Computed values

Within r2SCAN+U, LiMnGe$_2$O$_6$ (C2/c) is found to have a mean Bader charge on lithium atoms of 0.92 e, a mean Bader charge on manganese atoms of 1.89 e, a mean Bader charge on germanium atoms of 2.51 e and a mean Bader charge on oxygen atoms of -1.30 e.